When Co2RbF6 (F-43m) is calculated with r2SCAN+U, the mass density is 4.17 g/cm³ and the energy relative to competing phases is 45 meV atom⁻¹.
We ran r2SCAN on the Al2MoTi3 (112) surface (I4/mmm) and found that its electron work function is 3.81 eV.
When Zn3AsI3 (Pm) is calculated with r2SCAN, the mean atomic volume is 31.2 Å³/atom.
We ran r2SCANh on ordered Mg0.75Zn0.25S (Cmmm) and found that its computed direct gap Eg^dir is 2.65 eV, its mass density is 3.21 g/cm³ and its energy relative to competing phases is 88 meV atom⁻¹.
When ZrMgLi2O4 (I-4m2) is calculated with HSE06, the computed E_gap is 4.71 eV.
We ran r2SCAN+rVV10 on SnY2Se5 (Pbam) and found that its heat of formation is -1.51 eV atom⁻¹.
When CsTe2O6 (R-3m) is calculated with PBE, the heat of formation is -1.14 eV atom⁻¹.
We ran r2SCAN on Ta2B9 (P-62m) and found that its mass density is 8.44 g/cm³, its energy relative to competing phases is 643 meV atom⁻¹, its crystal binding energy relative to isolated atoms is 6.31 eV atom⁻¹ and its DOS(EF) is 0.21 per eV per atom.